Computed values

| Crystal | Case | Theory | Remark | Result |
|---|---|---|---|---|
| Si(100)-(2×1), with one H on each dimer atom, carrying the product of Mo(cht)(CO)3 → Mo(cht)(CO)2* + CO | H2 adsorbed, supercell area of 1.18 nm² | transition-state theory on r2SCAN+rVV10 | not checked against measurements | log10 of the prefactor of molecular desorption in s⁻¹ at 250 °C 12.2; log10 of the rate constant for non-dissociative desorption in s⁻¹ at 150 °C 12.6; log10 of the rate constant for non-dissociative desorption in s⁻¹ at 250 °C 12.5; log10 of the rate constant for non-dissociative desorption in s⁻¹ at 350 °C 12.4; log10 of the rate constant for non-dissociative desorption in s⁻¹ at 450 °C 12.4 |
| bare TiN(100) surface | reaction [C6H6N]* + Mo(PhEt)2 → [C6H6N]Mo(PhEt)* + PhEt (Mo(PhEt)2 = bis(ethylbenzene)molybdenum) at a full inhibitor layer of aniline (bound by aniline → C6H6N* + ½ H2; 4.5 per nm²), less one molecule per cell,, 1.78 nm² supercell, gas pressure 10 Pa | transition-state theory on r2SCAN+rVV10 | not checked against measurements; a higher saddle may lie on the way; a structure isn't fully relaxed; no saddle was found; the products lie above the transition state; with estimated vibrations | log10 of the reactive sticking coefficient at 250 °C -11.8 |
| bare W(110) | (cyclopentadienyl)tris(dimethylamido)zirconium adsorbed on a full inhibitor layer of aniline (bound by aniline → C6H6N* + ½ H2; 2.7 per nm²), 1.48 nm² cell | optB88-vdW//r2SCAN+rVV10 | not checked against measurements | molecular ΔE_ads (negative for binding) -1.19 eV |
| ruthenium native-oxide model, a disordered RuO2 layer on Ru(0001) with an OH density of 3.8 per nm², against amorphous SiO2 with an OH density of 4.1 per nm² | initial uptake of tetrakis(dimethylamido)molybdenum with no inhibitor, 10 Pa precursor partial pressure | transition-state theory on r2SCAN+rVV10 (no better than guessing on published processes) | this method missed its lab check on sticking probabilities; first steps on ideal surfaces, not a film's selectivity; one patch of a glass that a learned potential made; the slab has a lower form; this approach missed its lab check on selectivity; uptake on SiO2 may be too high; uptake on oxidised Ru may be too high | log₁₀(r(oxidised Ru)/r(SiO2)), T = 150 °C 0.0; log₁₀(r(oxidised Ru)/r(SiO2)), T = 250 °C 0.0; log₁₀(r(oxidised Ru)/r(SiO2)), T = 350 °C 0.0 |
| bare Cu(111) | reaction Ru(C6H6)(chd) → C12H13Ru* + H* (by C-H scission; Ru(C6H6)(chd) = (benzene)(1,3-cyclohexadiene)ruthenium) at a full inhibitor layer of butanethiol (bound by BuSH → C4H9S* + ½ H2; 6.1 per nm²), 1.48 nm² cell, gas at 10 Pa | transition-state theory on optB88-vdW//r2SCAN+rVV10 | not checked against measurements; a surface atom is drawn up, over an unknown barrier; from a constrained structure, not a true saddle; the final products' energy is unknown; with estimated vibrations | log10 of the net rate per site in s⁻¹ at 150 °C, for this reaction in the absence of competing ones -45.3; log10 of the net rate per site in s⁻¹ at 250 °C, for this reaction in the absence of competing ones -36.8; log10 of the net rate per site in s⁻¹ at 350 °C, for this reaction in the absence of competing ones -30.9 |
| amorphous Al2O3 with 7.2 F per nm² | reaction Hf(NEtMe)4 → Hf(NEtMe)3* + NEtMe* (Hf(NEtMe)4 = tetrakis(ethylmethylamido)hafnium), 2.22 nm² cell | optB88-vdW//r2SCAN+rVV10 | not checked against measurements; one patch of a glass that a learned potential made; the slab has a lower form | reaction energy to the adsorbed products relative to the separated reactants (annealed surface) -4.06 eV |
| H-terminated Si0.5Ge0.5(100)-(2×1) (one H per dimer atom) | reaction Ge-H* + MoCl5 → Ge-Cl* + MoHCl4, supercell area of 1.22 nm² | optB88-vdW//r2SCAN+rVV10 | not checked against measurements; one random arrangement of the alloy | ΔE_rxn (separated reactants → adsorbed products) -0.73 eV; ΔEr for non-interacting reactants going to non-interacting products -0.04 eV; energy of desorption of the volatile product 0.69 eV |
| α-cristobalite SiO2(101) with 4.9 single silanols per nm² | reaction O-H* + Ru(tmm)(CO)3 → O-Ru(CO)3(tmm·H)* (Ru(tmm)(CO)3 = tricarbonyl(trimethylenemethane)ruthenium) at a full inhibitor layer of (dimethylamino)trimethylsilane (bound by SiMe3(NMe2) + H* → SiC3H9* + C2H7N; 2.5 per nm²), less one molecule per cell,, 1.63 nm² cell, gas at 10 Pa | transition-state theory on optB88-vdW//r2SCAN+rVV10 | not checked against measurements; the product can fall back, so it assumes a further step that takes 1 s; with estimated vibrations | log10 of the net rate per site in s⁻¹ at 150 °C, for this reaction in the absence of competing ones -5.0; log10 of the net rate per site in s⁻¹ at 250 °C, for this reaction in the absence of competing ones -6.7; log10 of the net rate per site in s⁻¹ at 350 °C, for this reaction in the absence of competing ones -7.8 |
| bare Pt(111) | reaction Hf(NMe2)4 → C8H23HfN4* + H* (by C-H scission; Hf(NMe2)4 = tetrakis(dimethylamido)hafnium) at a full inhibitor layer of acetic acid (bound by AcOH → C2H3O2* + ½ H2; 7.2 per nm²), 1.67 nm² cell | r2SCAN+rVV10 | an inhibitor lifts off the surface, over an unknown barrier; an unconfirmed saddle; includes a rearrangement of the surface; the inhibitors move aside, over an unknown barrier | transition-state C–H distance (reacting atoms) 1.38 Å; transition-state H–Pt distance (reacting atoms) 3.28 Å; transition-state C–Pt distance (reacting atoms) 3.10 Å |
| clean (110) facet of Mo | MoCl5 adsorbed on a full inhibitor layer of octylphosphonic acid (bound by OctPO3H2 → PC8H18O3* + ½ H2; 5.9 per nm²), supercell area of 1.54 nm² | transition-state theory on optB88-vdW//r2SCAN+rVV10 | not checked against measurements; the adsorbed precursor is ionized, so this holds only at about one per cell; with estimated vibrations | activation energy of non-dissociative desorption at 400 °C (Arrhenius) 1.10 eV; log10 of the rate constant for non-dissociative desorption in s⁻¹ at 250 °C 6.2; log10 of the rate constant for non-dissociative desorption in s⁻¹ at 400 °C 8.6; log10 of the rate constant for non-dissociative desorption in s⁻¹ at 550 °C 10.1 |
| clean (111) facet of Rh | reaction Ru(tmm)(CO)3 → C7H5O3Ru* + H* (by C-H scission; Ru(tmm)(CO)3 = tricarbonyl(trimethylenemethane)ruthenium), supercell area of 0.99 nm² | optB88-vdW//r2SCAN+rVV10 | r2SCAN+rVV10 missed its lab check on barriers; its electronic state is in doubt; other bonds change too; r2SCAN+rVV10's magnetism here may be an artefact | TS energy relative to separated reactants -2.65 eV; maximum barrier from a local minimum on the reaction path 0.32 eV |
| amorphous HfO2 with 6.7 OH per nm² | reaction C2H6ClOSi* + H* → C2H7ClOSi at a full inhibitor layer of dichlorodimethylsilane (bound by SiMe2Cl2 + H* → SiC2H6Cl* + HCl; 3.3 per nm²), 1.19 nm² cell | r2SCAN+rVV10 | one patch of a glass that a learned potential made; the saddle may be that of another motion | H–O separation at the saddle point for the bond that forms 0.97 Å; O–H separation at the saddle point for the bond that breaks 2.61 Å; O-Hf interatomic distance at the TS geometry (shorter of two bonds broken in the reaction) 2.37 Å; longer of the two scissile O–Hf bond lengths in the TS geometry 3.73 Å; lower limit of the transition-state imaginary frequency 271 cm^-1; Ea(with ZPE) − Ea(without ZPE) -0.03 eV |
| clean (0001) facet of Ru | reaction [C8H18O3P]* + Ru(tmm)(CO)3 → [C8H18O3P]Ru(tmm)(CO)2* + CO (Ru(tmm)(CO)3 = tricarbonyl(trimethylenemethane)ruthenium) at a full inhibitor layer of octylphosphonic acid (bound by OctPO3H2 → PC8H18O3* + ½ H2; 5.7 per nm²), less one molecule per cell,, 1.57 nm² supercell, gas pressure 10 Pa | transition-state theory on optB88-vdW//r2SCAN+rVV10 | not checked against measurements; from a constrained structure, not a true saddle; the final products' energy is unknown; the reference layer relaxed to a lower form; with estimated vibrations | log10 of the net rate per site in s⁻¹ at 150 °C, for this reaction in the absence of competing ones -48.0; log10 of the net rate per site in s⁻¹ at 250 °C, for this reaction in the absence of competing ones -39.1; log10 of the net rate per site in s⁻¹ at 350 °C, for this reaction in the absence of competing ones -33.0 |
| disordered RuO2 layer on Ru(0001), with 3.8 OH per nm² (a model of ruthenium's native oxide) | reaction O-H* + Ru(EtCp)2 → O-Ru(EtCp)* + EtCpH (Ru(EtCp)2 = bis(ethylcyclopentadienyl)ruthenium) at a full inhibitor layer of aniline (bound by aniline + OH* → C6H6N* + H2O; 3.8 per nm²), less one molecule per cell,, supercell area of 1.57 nm² | r2SCAN+rVV10 | its electronic state is in doubt; one patch of a glass that a learned potential made | transition-state H–C distance (reacting atoms) 1.30 Å; transition-state Ru–O distance (reacting atoms) 2.08 Å; transition-state O–H distance (reacting atoms) 1.26 Å; shortest of 5 reacting Ru–C distances in the TS geometry 2.21 Å; longest reacting Ru–C distance at the TS (of 5) 2.86 Å |
| hydroxylated m-ZrO2(-111) surface (4.5 bridging OH/nm²) | reaction Ru(acac)2(CO)2 → Ru(acac)(CO)2* + acac* (Ru(acac)2(CO)2 = bis(acetylacetonato)dicarbonylruthenium), supercell area of 1.33 nm² | optB88-vdW//r2SCAN+rVV10 | not checked against measurements | reaction energy to the adsorbed products relative to the separated reactants (annealed surface) -2.11 eV |
| wurtzite CoO(0001) with 5.7 bridging OH per nm² (a model of cobalt's native oxide), carrying the product of O-H* + Mo(NtBu)2(NMe2)2 → O-Mo(NtBu)2(NMe2)* + HNMe2 | reaction Mo(NtBu)2(NMe2)* + H2 → MoH(NtBu)(NHtBu)(NMe2)*, 1.40 nm² supercell, gas pressure 10 Pa | transition-state theory on r2SCAN+rVV10 | not checked against measurements; the reference surface relaxed to a lower form | Arrhenius Ea of the reaction from the adsorbed state at 250 °C 0.94 eV; log10(A / s⁻¹) for the reaction from the adsorbed state at 250 °C 9.8; log10 of the surface reaction rate constant relative to the adsorbed state, k in s⁻¹, T = 250 °C 0.7; log kb (base 10, backward reaction, s⁻¹) at 250 °C 2.7; log10 of the forward turnover frequency in s⁻¹ at 250 °C, neglecting the reverse reaction -6.6 |
| bare NiAl(110) surface | reaction Ru(tmm)(CO)3 → C7H5O3Ru* + H* (by C-H scission; Ru(tmm)(CO)3 = tricarbonyl(trimethylenemethane)ruthenium), 0.92 nm² supercell, gas pressure 10 Pa | transition-state theory on optB88-vdW//r2SCAN+rVV10 | r2SCAN+rVV10 missed its lab check on sticking probabilities; a higher saddle may lie on the way; with estimated vibrations | log kb (base 10, backward reaction, s⁻¹) at 250 °C 7.5; log10 of the reactive sticking coefficient at 250 °C -3.0 |
| hydroxylated wurtzite ZnO(0001), with 5.6 bridging OH per nm² | reaction [C4H9S]* + Ru(EtCp)2 → EtCp* + [C4H9S]Ru(EtCp) (Ru(EtCp)2 = bis(ethylcyclopentadienyl)ruthenium) at a full inhibitor layer of butanethiol (bound by BuSH + OH* → C4H9S* + H2O; 5.5 per nm²), less one molecule per cell,, 1.44 nm² cell, gas at 10 Pa | transition-state theory on HSE06-D3(BJ)//r2SCAN+rVV10 | not checked against measurements; from a constrained structure, not a true saddle; the polar slab has an unscreened field; with estimated vibrations | log10 of the surface reaction rate constant relative to the adsorbed state, k in s⁻¹, T = 250 °C -40.0 |
| amorphous MoO3 with 4.1 OH per nm² (a model of molybdenum's native oxide), carrying the product of O-H* + Ru(EtCp)(NC4H4) → O-Ru(EtCp)* + pyrrole | reaction Ru(EtCp)* + H2 → RuH(EtCp)* + H* (with that H on an atom that held the fragment), 1.46 nm² supercell, gas pressure 10 Pa | transition-state theory on r2SCAN+rVV10 | not checked against measurements; from a constrained structure, not a true saddle; one patch of a glass that a learned potential made; the precursor's own reaction is doubtful; with estimated vibrations | Arrhenius Ea of the reaction from the adsorbed state at 250 °C 0.81 eV; log10(A / s⁻¹) for the reaction from the adsorbed state at 250 °C 10.9; log10 of the surface reaction rate constant relative to the adsorbed state, k in s⁻¹, T = 250 °C 3.2; log kb (base 10, backward reaction, s⁻¹) at 250 °C 4.1; log10 of the forward turnover frequency in s⁻¹ at 250 °C, neglecting the reverse reaction -4.2 |
| amorphous Si3N4 with 4.3 NH2 and 4.3 NH per nm² | bis(N,N'-diisopropylacetamidinato)manganese adsorbed, 2.33 nm² cell | ωB97M-V//r2SCAN+rVV10 | not checked against measurements; one patch of a glass that a learned potential made; the adsorbed molecule has a nearly broken bond; the slab has a lower form | molecular ΔE_ads (negative for binding) -1.61 eV |
| amorphous Ta2O5 with 4.7 OH per nm², carrying the product of O-H* + Ru(cymene)(chd) → O-Ru(cymene)(chd·H)* | reaction Ru(cymene)(chd·H)* + H2 → Ru(chd·H)(H2)* + cymene (with the co-reactant's H-H bond parted), 1.27 nm² cell | optB88-vdW//r2SCAN+rVV10 | not checked against measurements; a lower path may exist; an approximate top, which may be no true saddle; an unconfirmed saddle; one patch of a glass that a learned potential made; the slab has a lower form | barrier height measured from the adsorbed state 1.08 eV; TS energy relative to separated reactants 0.93 eV |
| hydroxylated rutile SnO2(110), with 4.7 terminal OH and 4.7 bridging OH per nm² | bis(cyclopentadienyl)ruthenium adsorbed, 1.29 nm² cell | transition-state theory on rev-vdW-DF2//r2SCAN+rVV10 | not checked against measurements; an electron probably moves on adsorption; sensitive to the slab's thickness | activation energy of non-dissociative desorption at 250 °C (Arrhenius) 0.51 eV; log10 of the rate constant for non-dissociative desorption in s⁻¹ at 150 °C 10.2; log10 of the rate constant for non-dissociative desorption in s⁻¹ at 250 °C 11.4; log10 of the rate constant for non-dissociative desorption in s⁻¹ at 350 °C 12.2; log10 of the rate constant for non-dissociative desorption in s⁻¹ at 450 °C 12.8 |
| clean Cu(100) vs. amorphous SiO2 with 4.1 OH/nm² | initial uptake of tricarbonyl(trimethylenemethane)ruthenium with no inhibitor, 10 Pa precursor partial pressure | transition-state theory on rev-vdW-DF2//r2SCAN+rVV10 (no better than guessing on published processes) | this method missed its lab check on sticking probabilities; first steps on ideal surfaces, not a film's selectivity; one patch of a glass that a learned potential made; the limits are for a further step that takes 1 s or no time; the reference surface relaxed to a lower form; the slab has a lower form; this approach missed its lab check on selectivity; uptake on Cu(100) may be too high | lower limit of the common logarithm of the Cu(100)-to-SiO2 uptake-rate ratio at 250 °C 4.9; lower limit of the common logarithm of the Cu(100)-to-SiO2 uptake-rate ratio at 350 °C 2.3; upper limit of log10 of the uptake rate on Cu(100) over that on SiO2 at 250 °C 10.0; upper limit of log10 of the uptake rate on Cu(100) over that on SiO2 at 350 °C 10.7 |
| clean (111) facet of Ir | tetrakis(dimethylamido)hafnium adsorbed on a full inhibitor layer of (dimethylamino)trimethylsilane (bound by SiMe3(NMe2) → SiC5H14N* + ½ H2; 1.9 per nm²), supercell area of 1.59 nm² | optB88-vdW//r2SCAN+rVV10 | not checked against measurements | molecular ΔE_ads (negative for binding) -1.02 eV |
| bare CoSi2(111), ending in a Si-Co-Si trilayer | reaction MoCl5 → MoCl4* + Cl* at a full inhibitor layer of aniline (bound by aniline → C6H6N* + H*; 3.6 per nm²), 1.10 nm² cell, gas at 10 Pa | transition-state theory on rev-vdW-DF2//r2SCAN+rVV10 | not checked against measurements; an unconfirmed saddle; the adsorbed precursor is ionized, so this holds only at about one per cell; with estimated vibrations | Arrhenius Ea of the reaction from the adsorbed state at 400 °C 0.53 eV; log10 of the surface reaction rate constant relative to the adsorbed state, k in s⁻¹, T = 400 °C 7.3; log10 of the forward turnover frequency in s⁻¹ at 400 °C, neglecting the reverse reaction 0.7 |
| bare TaN(100) (cubic, distorted) | reaction MoO2Cl2 → MoO2Cl* + Cl* at a full inhibitor layer of aniline (bound by aniline → C6H6N* + ½ H2; 3.9 per nm²), less one molecule per cell,, supercell area of 1.54 nm² | r2SCAN+rVV10 | not checked against measurements; from a constrained structure, not a true saddle; its electronic state is in doubt; the ideal slab's distortion is peculiar to this cell | TS energy relative to separated reactants -5.21 eV; barrier height measured from the adsorbed state 0.84 eV; shift of the transition-state energy by the inhibitor, inhibited less uninhibited surface, each at its best site 0.72 eV |
| bare Co(0001) | reaction MoCl5 → MoCl4* + Cl* at a full inhibitor layer of butylphosphonic acid (bound by BuPO3H2 → PC4H10O3* + ½ H2; 5.4 per nm²), 1.47 nm² cell, gas at 10 Pa | transition-state theory on optB88-vdW//r2SCAN+rVV10 | not checked against measurements; a surface atom is drawn up, over an unknown barrier; an upper limit; from a constrained structure, not a true saddle; the adsorbed precursor is ionized, so this holds only at about one per cell; the true top may be higher; with estimated vibrations | Arrhenius Ea of the reaction from the adsorbed state at 400 °C 4.39 eV; log10 of the surface reaction rate constant relative to the adsorbed state, k in s⁻¹, T = 400 °C -20.7 |
| Cu2O(100) with 5.6 μ-OH/nm² (a copper native-oxide model) bearing the O-MoOF3* product of O-H* + MoOF4 → O-MoOF3* + HF | H2 adsorbed, supercell area of 1.43 nm² | r2SCAN+rVV10 | not checked against measurements; the precursor's own reaction is doubtful | molecular ΔE_ads (negative for binding) -0.10 eV |
| clean Ge(100)-p(2×2) with buckled dimers vs. amorphous SiO2 with 4.1 OH/nm² | initial uptake of Si3H8 with no inhibitor, 10 Pa precursor partial pressure | transition-state theory on optB88-vdW//r2SCAN+rVV10 (no better than guessing on published processes) | r2SCAN+rVV10 missed its lab check on sticking probabilities; first steps on ideal surfaces, not a film's selectivity; one patch of a glass that a learned potential made; the limits are for a further step that takes 1 s or no time; the slab has a lower form; this approach missed its lab check on selectivity | lower bound of the common logarithm of the bare Ge to SiO2 uptake-rate ratio at T = 500 °C 3.5; lower bound of the common logarithm of the bare Ge to SiO2 uptake-rate ratio at T = 600 °C 2.3; high end of the range of log10(rate of uptake on adsorbate-free Ge / rate on SiO2) at 500 °C 5.6; high end of the range of log10(rate of uptake on adsorbate-free Ge / rate on SiO2) at 600 °C 5.0 |